Simulation summary

crystal & symmetry & system & theory & remark & ⁶⁹Ga isotropic hyperfine coupling [MHz] & anisotropic part (A∥ − a_iso)/2 of the ⁶⁹Ga hyperfine interaction [MHz] \\
\hline
wurtzite GaN & P63mc & B on Ga's site next to Ca on Ga's site, charge 0, spin 1/2, about Cs symmetry, nucleus: Ga with 4 N at 1.92 to 2.02 Å, 5.25 Å from the atom with the most spin, mean of 2 alike & PBEsol on HSE06 geometries & the isotropic part lacks core polarization & -10.0 & 0.77 \\
beta-Ga2O3 & C2/m & Pd on Ga's site, charge -1, spin 1, on the Ga site with 6 O at a mean 2.00 Å, about Cs symmetry, nucleus: Ga with 4 O at 1.84 Å, 3.29 Å from the atom with the most spin & DD-PBE0 on HSE06 geometries & the isotropic part lacks core polarization & -4.26 & -0.30 \\